DFT results

| Formula | Space group | System | Theory | Remark | Result |
|---|---|---|---|---|---|
| BRh | P-6m2 | - | r2SCAN | - | (ρλ)_c 25.13 10⁻¹⁶ Ω m² |
| Au2CaMg2 | I4/mmm | - | r2SCAN | - | (ρλ)_c 12.14 10⁻¹⁶ Ω m² |
| ZrAuGa | P63mc | - | r2SCAN | - | (ρλ)_c 36.26 10⁻¹⁶ Ω m² |
| C3MoSi2 | P3m1 | - | EV93 | - | (ρλ)_c 130.9 10⁻¹⁶ Ω m² |
| Pt3SbZn2 | P-3m1 | at the lattice parameters of Rh3Zn2Sb | PBEsol | - | (ρλ)_c 8.374 10⁻¹⁶ Ω m² |
| L10 AuPd | P4/mmm | - | r2SCAN-L | - | (ρλ)_c 9.231 10⁻¹⁶ Ω m² |
| PdSiTi | P-6m2 | - | r2SCAN+rVV10 | - | (ρλ)_c 8.464 10⁻¹⁶ Ω m² |
| CaIrP | P-6m2 | - | r2SCAN | doubtful | (ρλ)_c 34.36 10⁻¹⁶ Ω m² |
| NNb2 | P6_3/mmc | at the lattice parameters of Mo2N | r2SCAN | - | (ρλ)_c 25.97 10⁻¹⁶ Ω m² |
| TaMoW3 | I4mm | - | PBEsol | - | (ρλ)_c 12.35 10⁻¹⁶ Ω m²; Poisson's ratio (Voigt–Reuss–Hill average) 0.295; speed of sound (longitudinal, polycrystalline) 5.248 km/s; isotropic aggregate V_S 2.830 km/s; elastic-constant Debye temperature T_D 373.6 K |
| CaRu2SiP | I4mm | - | r2SCAN | - | (ρλ)_c 11.60 10⁻¹⁶ Ω m² |
| CuIn2 | P4/nmm | at the lattice parameters of AuIn2 | r2SCAN | - | (ρλ)_c 10.37 10⁻¹⁶ Ω m² |